Computed values

CH₂CHCH/TiN(100) with mixed N/Ti termination was studied in rev-vdW-DF2, where its minimum bond length from adsorbed-species carbon to surface titanium equals 2.12 Å, its r_max(C–H), adsorbate-internal bonds equals 1.11 Å and its maximum C-C bond length within the adsorbate equals 1.50 Å.